{"formula": "MgCd₂CoO₄", "sg": "R3m", "xc": "MS2", "remark": "not the ground state", "net spin moment [Bohr magnetons per atom]": 0.37}
{"formula": "YHf₂Zr", "sg": "Pmm2", "xc": "r2SCAN meta-GGA", "remark": "without LO-TO splitting", "highest Γ-point phonon frequency [1/cm]": 173}
{"formula": "GaSe", "case": "sheet, -1.5% uniaxial strain in its plane, at right angles to a shortest lattice vector", "xc": "r2SCAN+D3(BJ)-ATM", "remark": "without LO-TO splitting", "highest Γ-point phonon frequency [1/cm]": 313}
{"formula": "Li₂MnOF₄", "sg": "Cmc2₁", "xc": "PBE+U", "net spin moment [Bohr magnetons per atom]": 0.38}